ilmenite-type ZnSnO3 (R-3, No. 148) / r²SCAN+rVV10 / DOS effective mass of electrons mde 0.23 m_0 / hole DOS mass 12.17 m_0 / minimum CB to CB+1 separation ΔE_min around the CBM 3.96 eV / m*e along the lightest axis 0.23 m_0 / effective electron mass mn* in the direction of largest mass 0.24 m_0 / splitting between the spin-up and spin-down conduction band minima 0.00 eV
wolframite-type ScNbO4 (P2/c, No. 13) / r²SCAN+rVV10 / DOS effective mass of electrons mde 2.28 m_0 / hole DOS mass 5.65 m_0 / minimum CB to CB+1 separation ΔE_min around the CBM 0.09 eV / m*e along the lightest axis 1.89 m_0 / effective electron mass mn* in the direction of largest mass 2.81 m_0 / splitting between the spin-up and spin-down conduction band minima 0.00 eV
cubic Cu7PS6 (P213, No. 198) / r²SCAN / DOS effective mass of electrons mde 0.63 m_0 / hole DOS mass 9.90 m_0 / minimum CB to CB+1 separation ΔE_min around the CBM 0.68 eV / m*e along the lightest axis 0.66 m_0 / effective electron mass mn* in the direction of largest mass 0.66 m_0 / splitting between the spin-up and spin-down conduction band minima 0.00 eV
PbPo (Fm-3m) / r²SCAN / DOS effective mass of electrons mde 0.31 m_0 / hole DOS mass 0.56 m_0 / average effective mass of holes with the r²SCAN functional 0.16 m_0 / minimum CB to CB+1 separation ΔE_min around the CBM 0.73 eV / m*e along the lightest axis 0.12 m_0 / effective electron mass mn* in the direction of largest mass 0.12 m_0
orthorhombic RbBaPS4 (Pnma, No. 62) / a calculation of effective masses (r²SCAN on HSE06's structure, without spin-orbit coupling) / DOS effective mass of electrons mde 0.89 m_0 / hole DOS mass 3.12 m_0 / ⟨mh*⟩ 1.55 m_0 / minimum CB to CB+1 separation ΔE_min around the CBM 0.13 eV / m*e along the lightest axis 0.67 m_0 / effective electron mass mn* in the direction of largest mass 1.29 m_0
rhombohedral Ca4ZnO5 (R-3m, No. 166) / r²SCAN+rVV10 / DOS effective mass of electrons mde 0.69 m_0 / hole DOS mass 3.65 m_0 / minimum CB to CB+1 separation ΔE_min around the CBM 1.84 eV / m*e along the lightest axis 0.52 m_0 / effective electron mass mn* in the direction of largest mass 1.73 m_0 / splitting between the spin-up and spin-down conduction band minima 0.00 eV
monoclinic NaBiO2 (C2/c, No. 15) / r²SCAN / DOS effective mass of electrons mde 0.45 m_0 / hole DOS mass 1.08 m_0 / minimum CB to CB+1 separation ΔE_min around the CBM 1.54 eV / m*e along the lightest axis 0.28 m_0 / effective electron mass mn* in the direction of largest mass 0.85 m_0 / splitting between the spin-up and spin-down conduction band minima 0.00 eV
ilmenite-type CuVO3 (R-3, No. 148) / r²SCAN / DOS effective mass of electrons mde 7.87 m_0 / hole DOS mass 14.36 m_0 / minimum CB to CB+1 separation ΔE_min around the CBM 0.06 eV / m*e along the lightest axis 2.00 m_0 / effective electron mass mn* in the direction of largest mass 5.69 m_0 / splitting between the spin-up and spin-down conduction band minima 0.00 eV
KLaW2O8 (C2/m) / r²SCAN+rVV10 / DOS effective mass of electrons mde 8.93 m_0 / hole DOS mass 7.69 m_0 / minimum CB to CB+1 separation ΔE_min around the CBM 0.00 eV / m*e along the lightest axis 5.08 m_0 / effective electron mass mn* in the direction of largest mass 9.29 m_0 / splitting between the spin-up and spin-down conduction band minima 0.00 eV
orthorhombic Sc4O4S3 (Amm2, No. 38) / r²SCAN+rVV10 / DOS effective mass of electrons mde 2.06 m_0 / hole DOS mass 0.92 m_0 / minimum CB to CB+1 separation ΔE_min around the CBM 0.50 eV / m*e along the lightest axis 0.14 m_0 / effective electron mass mn* in the direction of largest mass 42.65 m_0 / splitting between the spin-up and spin-down conduction band minima 0.00 eV
wurtz-stannite Cu2HgSiS4 / r²SCAN+rVV10 / DOS effective mass of electrons mde 0.22 m_0 / hole DOS mass 1.47 m_0 / minimum CB to CB+1 separation ΔE_min around the CBM 0.50 eV / m*e along the lightest axis 0.18 m_0 / effective electron mass mn* in the direction of largest mass 0.34 m_0 / splitting between the spin-up and spin-down conduction band minima 0.00 eV
wurtzite SiC / r²SCAN / DOS effective mass of electrons mde 0.58 m_0 / hole DOS mass 1.98 m_0 / m*e along the lightest axis 0.26 m_0 / effective electron mass mn* in the direction of largest mass 0.43 m_0 / splitting between the spin-up and spin-down conduction band minima 0.00 eV / smallest separation ΔE_min to the next band for near-edge hole states 0.00 eV; vs expt.: SiC (6H, P63mc): electron mass = 0.61 m_e
monoclinic Sr2Zn2As3 (C2/m, No. 12) / r²SCAN+rVV10 / DOS effective mass of electrons mde 0.52 m_0 / hole DOS mass 1.11 m_0 / minimum CB to CB+1 separation ΔE_min around the CBM 0.25 eV / m*e along the lightest axis 0.19 m_0 / effective electron mass mn* in the direction of largest mass 1.07 m_0 / splitting between the spin-up and spin-down conduction band minima 0.00 eV
orthorhombic BaTa2O6 (Pbam, No. 55) / r²SCAN, without spin-orbit coupling, at 300 K / DOS effective mass of electrons mde 2.47 m_0 / hole DOS mass 2.83 m_0
2H-CdI2 / r²SCAN+rVV10 / DOS effective mass of electrons mde 1.93 m_0 / hole DOS mass 5.07 m_0 / minimum CB to CB+1 separation ΔE_min around the CBM 2.52 eV / m*e along the lightest axis 0.43 m_0 / effective electron mass mn* in the direction of largest mass 1.08 m_0 / splitting between the spin-up and spin-down conduction band minima 0.00 eV
triclinic Cu2ZnSiSe2S2 (P1, No. 1) / r²SCAN, without spin-orbit coupling, at 300 K / DOS effective mass of electrons mde 0.19 m_0 / hole DOS mass 1.51 m_0